Computed values

* wurtzite MgSe (P6₃mc): r2SCAN and r2SCAN+rVV10 largest linear electro-optic coefficient 1.02 pm/V, largest EO figure of merit n³r 9.11 pm/V, maximum electro-optic figure of merit n³r/ε (ε along the field) 1.30 pm/V
* ScInS₃ (Cmc2₁): r2SCAN and r2SCAN+rVV10 largest linear electro-optic coefficient 4.01 pm/V, largest EO figure of merit n³r 73.5 pm/V, maximum electro-optic figure of merit n³r/ε (ε along the field) 5.32 pm/V
* La₃CuSnSe₇ (P6₃): r2SCAN and r2SCAN+rVV10 largest linear electro-optic coefficient 1.22 pm/V, largest EO figure of merit n³r 28.1 pm/V, maximum electro-optic figure of merit n³r/ε (ε along the field) 1.80 pm/V
* Ca₃ZnGe₅O₁₄ (P321): r²SCAN largest linear electro-optic coefficient 3.99 pm/V, largest EO figure of merit n³r 24.5 pm/V, maximum electro-optic figure of merit n³r/ε (ε along the field) 1.21 pm/V
* MgHgSeS (R3m): r2SCAN and r2SCAN+rVV10 largest linear electro-optic coefficient 8.91 pm/V, largest EO figure of merit n³r 162 pm/V, maximum electro-optic figure of merit n³r/ε (ε along the field) 12.1 pm/V
* NaSm₃GeS₇ (P6₃): r²SCAN largest linear electro-optic coefficient 1.45 pm/V, largest EO figure of merit n³r 24.0 pm/V, maximum electro-optic figure of merit n³r/ε (ε along the field) 1.26 pm/V